Calculations on Cu2GaAlSe2S2 (space group C2) with the study of doping limits (r2SCAN, against HSE06's band edges) yield a n-type doping limit below the conduction-band bottom of 0.87 eV, a p-type doping limit above the valence-band top of -0.19 eV and a higher doping limit of 0.87 eV.
With the study of doping limits (r2SCAN, against HSE06's band edges), we obtain for tetragonal Ba3In2O6 (space group #139) a n-type doping limit below the conduction-band bottom of -0.29 eV and a p-type doping limit above the valence-band top of 0.50 eV.
Calculations on tetragonal Ag2InGaSe4 (space group #121) with the study of doping limits (r2SCAN, against HSE06's band edges) yield a n-type doping limit below the conduction-band bottom of -0.14 eV and a p-type doping limit above the valence-band top of -0.17 eV.
With the study of doping limits (r2SCAN+rVV10, against HSE06's band edges), we obtain for tetragonal CuZn2GaTe4 (space group #121) a n-type doping limit below the conduction-band bottom of 0.906 eV and a p-type doping limit above the valence-band top of 0.04 eV.
Calculations on rhombohedral Zn3Al2Te6 (space group #146) with the study of doping limits (r2SCAN+rVV10, against HSE06's band edges) yield a n-type doping limit below the conduction-band bottom of 1.17 eV and a p-type doping limit above the valence-band top of 0.41 eV.
Calculations on tetragonal Ra2CuScO4 (space group #123) with the study of doping limits (r2SCAN, against HSE06's band edges) yield a n-type doping limit below the conduction-band bottom of 0.656 eV.
With the study of doping limits (r2SCAN, against HSE06's band edges), we obtain for AgGe12Si16As3 (space group P1) a n-type doping limit below the conduction-band bottom of 0.85 eV and a p-type doping limit above the valence-band top of 0.34 eV.
With the study of doping limits (r2SCAN+rVV10, against HSE06's band edges), we obtain for orthorhombic BaEr2Te4 (space group #62) a n-type doping limit below the conduction-band bottom of -0.92 eV, a p-type doping limit above the valence-band top of -0.63 eV and a lower doping limit of -0.92 eV.
With the study of doping limits (r2SCAN+rVV10, against HSE06's band edges), we obtain for CdGaSbTe (space group Pmn21) a n-type doping limit below the conduction-band bottom of -0.01 eV.
With the study of doping limits (r2SCAN+rVV10, against HSE06's band edges), we obtain for orthorhombic ScAsTe (space group #62) a n-type doping limit below the conduction-band bottom of 0.054 eV and a p-type doping limit above the valence-band top of -0.79 eV.
Calculations on Mg3ZnTe4 (space group P-43m) with the study of doping limits (r2SCAN, against HSE06's band edges) yield a n-type doping limit below the conduction-band bottom of 0.196 eV.
Calculations on tetragonal GaAlP2 (space group #115) with the study of doping limits (r2SCAN+rVV10, against HSE06's band edges) yield a n-type doping limit below the conduction-band bottom of -0.50 eV, a p-type doping limit above the valence-band top of -0.27 eV and a higher doping limit of -0.27 eV.
With the study of doping limits (r2SCAN, against HSE06's band edges), we obtain for cubic RhPSe (space group #198) a n-type doping limit below the conduction-band bottom of 0.05 eV, a p-type doping limit above the valence-band top of 0.25 eV and a lower doping limit of 0.05 eV.
With the study of doping limits (r2SCAN+rVV10, against HSE06's band edges), we obtain for tetragonal ZnInAlS4 (space group #82) a n-type doping limit below the conduction-band bottom of 0.54 eV, a p-type doping limit above the valence-band top of 1.32 eV and a lower doping limit of 0.54 eV.
Calculations on In2AsP (space group P-4m2) with the study of doping limits (r2SCAN, against HSE06's band edges) yield a n-type doping limit below the conduction-band bottom of -1.15 eV and a p-type doping limit above the valence-band top of -0.50 eV.
Calculations on La3RhO6 (space group R-3) with the study of doping limits (r2SCAN, against HSE06's band edges) yield a n-type doping limit below the conduction-band bottom of 1.732 eV and a p-type doping limit above the valence-band top of 0.03 eV.
With the study of doping limits (r2SCAN, against HSE06's band edges), we obtain for hexagonal NaBC (space group #194) a n-type doping limit below the conduction-band bottom of 0.87 eV, a p-type doping limit above the valence-band top of -0.23 eV and a higher doping limit of 0.87 eV.
With the study of doping limits (r2SCAN, against HSE06's band edges), we obtain for tetragonal ZnIn2SnP4 (space group #121) a n-type doping limit below the conduction-band bottom of 0.19 eV, a p-type doping limit above the valence-band top of 0.38 eV and a lower doping limit of 0.19 eV.
With the study of doping limits (r2SCAN, against HSE06's band edges), we obtain for Bi2MgTiO6 (space group R3) a n-type doping limit below the conduction-band bottom of 1.61 eV and a p-type doping limit above the valence-band top of 1.52 eV.
Calculations on tetragonal MgHg2CdSe4 (space group #121) with the study of doping limits (r2SCAN+rVV10, against HSE06's band edges) yield a n-type doping limit below the conduction-band bottom of -0.43 eV and a p-type doping limit above the valence-band top of 0.18 eV.
With the study of doping limits (r2SCAN, against HSE06's band edges), we obtain for wurtzite-stannite Cu2ZnGeS4 (space group Pmn21) a n-type doping limit below the conduction-band bottom of 0.91 eV, a p-type doping limit above the valence-band top of 0.20 eV and a higher doping limit of 0.91 eV.
With the study of doping limits (r2SCAN+rVV10, against HSE06's band edges), we obtain for Sr2SeBr2 (space group P-3m1) a n-type doping limit below the conduction-band bottom of -0.74 eV and a p-type doping limit above the valence-band top of 0.99 eV.
Calculations on trigonal CaCd2Sb2 (space group #164) with the study of doping limits (r2SCAN+rVV10, against HSE06's band edges) yield a n-type doping limit below the conduction-band bottom of 0.15 eV, a p-type doping limit above the valence-band top of -0.73 eV and a lower doping limit of -0.73 eV.
Calculations on rhombohedral K3SbSeS3 (space group #161) with the study of doping limits (r2SCAN, against HSE06's band edges) yield a n-type doping limit below the conduction-band bottom of 0.588 eV.
Calculations on Ag4P2S7 (space group C2/c) with the study of doping limits (r2SCAN, against HSE06's band edges) yield a n-type doping limit below the conduction-band bottom of 1.73 eV.
With the study of doping limits (r2SCAN+rVV10, against HSE06's band edges), we obtain for changchengite (BiIrS) a n-type doping limit below the conduction-band bottom of -0.09 eV and a p-type doping limit above the valence-band top of -0.67 eV.
With the study of doping limits (r2SCAN+rVV10, against HSE06's band edges), we obtain for Ag2TeS3 (space group Cc) a n-type doping limit below the conduction-band bottom of 0.63 eV.
With the study of doping limits (r2SCAN+rVV10, against HSE06's band edges), we obtain for InGaS3 (space group Cmc21) a n-type doping limit below the conduction-band bottom of -0.146 eV and a p-type doping limit above the valence-band top of 0.61 eV.
Calculations on monoclinic SrPt4P6 (space group #15) with the study of doping limits (r2SCAN, against HSE06's band edges) yield a n-type doping limit below the conduction-band bottom of -0.45 eV and a p-type doping limit above the valence-band top of -0.80 eV.
With the study of doping limits (r2SCAN, against HSE06's band edges), we obtain for orthorhombic AgPS (space group #62) a n-type doping limit below the conduction-band bottom of 0.06 eV and a p-type doping limit above the valence-band top of -0.71 eV.
With the study of doping limits (r2SCAN+rVV10, against HSE06's band edges), we obtain for orthorhombic RbEr2Cu3Se5 (space group #63) a n-type doping limit below the conduction-band bottom of 1.22 eV, a p-type doping limit above the valence-band top of -0.09 eV and a lower doping limit of -0.09 eV.
With the study of doping limits (r2SCAN+rVV10, against HSE06's band edges), we obtain for tetragonal Al2SiTe (space group #122) a n-type doping limit below the conduction-band bottom of 0.04 eV, a p-type doping limit above the valence-band top of 0.50 eV and a higher doping limit of 0.50 eV.